Calculated properties

With DFT (LDA), we obtain for NiAs-type ScTe (space group P63/mmc) (+2% uniaxial strain along [1-100]) an electronic density of states near the Fermi level (within about 0.2 eV) of 0.798 states/eV per atom, a ΔE vs. the undeformed cell of 2.143 meV atom⁻¹ and a uniaxial stress (tension positive) of 1.293 GPa.

With PET-MAD-S 1.6 (machine-learned potential), we obtain for MoSe6SnZr (space group R3) (remark: doubtful: it includes the strain energy of another functional's geometry) a formation energy per atom of -0.73 eV per atom.

Calculations on Mg3N2 (space group R-3c) with DFT-PBEsol yield a calculated direct gap Eg,dir of 1.221 eV. Experimentally, Mg3N2 (anti-bixbyite, Ia-3) has a band gap of 2.8 eV.

Calculations on MgPb3S3Se (space group R3m) with PET-MAD-S 1.6 (machine-learned potential) yield a formation energy per atom of -0.90 eV per atom.

Calculations on Cu2MnSb (space group Fm-3m) with TM yield an electronic density of states near the Fermi level (within about 0.2 eV) of 0.439 states/eV per atom, a Fermi-surface average of vF of 4.546 10⁵ m/s, a spin polarization near the Fermi level of -34.50 % and a maximum atom-resolved spin moment of 3.608 Bohr magnetons.

Calculations on ZnRh3 (space group P-6m2) with DFT-r2SCAN yield a formation energy per atom of -0.11 eV per atom.

Calculations on GaKTe2 (space group I-42d) with r2SCAN+D3(BJ) yield a cell volume per atom of 35.0 Å^3/atom.

Calculations on GeInSbSe (space group P3m1) with BEEF-vdW yield a G_VRH of 11.39 GPa, an E_VRH of 27.47 GPa, an elastic tensor component C11 of 64.98 GPa, an elastic tensor component C12 of 14.99 GPa and an elastic tensor component C13 of 8.73 GPa.